Computed values

Task: estimate the GFN1-xTB (tight binding) result for WMoNb2Se8 (Pm, monoclinic) ((001) in-plane biaxial strain of -1%) (remark: doubtful: it relaxed to a cell whose proportions differ from the given one's by over 8%).
Answer: density of states within about 0.4 eV of the Fermi level 0.606 states/eV per atom, energy relative to the unstrained cell 1.319 meV/atom and mean in-plane stress, positive in tension -1.485 GPa

Task: estimate the PBEsol+DMFT result for Al6W2Ti (C222, orthorhombic) (6 GPa).
Answer: largest lasting moment of a d shell in the paramagnet 0.341 μB, largest instantaneous moment of a d shell 1.675 μB and mass enhancement of the quasiparticles 1.116

Task: estimate the DFT (PBEsol) result for dinickel germanide (Ni2Ge) (P63/mmc, hexagonal).
Answer: volume 11.4 Å³ per atom

Task: estimate the MACE-MPA-0 (machine-learned potential) result for FeSi-type ruthenium monosilicide ((111) in-plane biaxial strain of -0.75%).
Answer: volume 13.0 Å³ per atom

Task: estimate the r2SCAN meta-GGA result for A15 RhCr3 (+4.5% shear deformation between [110] and [001]).
Answer: density of states within about 0.2 eV of the Fermi level 1.502 states/eV per atom, energy relative to the unstrained cell 6.108 meV/atom and shear stress 3.462 GPa

Task: estimate the MACE-MPA-0 (machine-learned potential) result for SnZrHfSe6 (P3m1, trigonal) (remark: doubtful: it relaxed to a cell whose proportions differ from the given one's by over 8%).
Answer: shear modulus (Hill average) 20.40 GPa, Young's modulus (Hill average) 54.04 GPa, elastic constant C11 112.6 GPa, elastic constant C12 41.65 GPa, elastic constant C13 37.27 GPa and elastic constant C33 48.92 GPa

Task: estimate the r2SCAN meta-GGA result for Zn4MnSe4Te (I-4) (on the lattice of Cd4MnSe4Te).
Answer: elastic constant C44 24.43 GPa, largest spin moment on one atom 4.624 μB, Poisson's ratio (Hill average) 0.159, longitudinal speed of sound in a polycrystal 3.456 km/s, transverse speed of sound in a polycrystal 2.201 km/s and elastic Debye temperature 233.8 K

Q: What does DFT-LDA give for NbTlBa2O6 (R-3, rhombohedral) (ε = +1.6% along [0001], all other strain components zero)?
A: The theoretical smallest direct gap is 2.307 eV.

Q: What does r2SCAN+D3(BJ) give for VZr2S4Se2 (P3m1, trigonal) (2 GPa)?
A: The density of states within about 0.2 eV of the Fermi level is 0.253 states/eV per atom, the spin polarisation near the Fermi level is 14.04 % and the largest spin moment on one atom is 1.194 μB.

Q: What does HSE06 hybrid DFT give for TiV2CrN4 (Cmmm) (remark: doubtful)?
A: The magnetic moment is 0.20 μB per atom.

Task: estimate the TASK result for AlZnNO (Pmc21, orthorhombic).
Answer: theoretical band gap 3.35 eV

Task: estimate the vdW-DF2 result for WSrF6 (R-3m, rhombohedral).
Answer: volume 14.5 Å³ per atom